DFT results

Pt-Au compound PtAu$_2$ [Cmcm]
functional: EAM (force field)
volume: 16.3 Å^3/atom

HgMgZnS$_2$Se [Pm]
functional: PBEsol
volume: 23.3 Å^3/atom

rubidium cesium zinc oxide RbCsZnO$_2$ [I4mm]
functional: r2SCAN
volume: 25.0 Å^3/atom

Ni$_2$GeSi [Pmc2$_1$]
functional: r2SCAN
volume: 12.6 Å^3/atom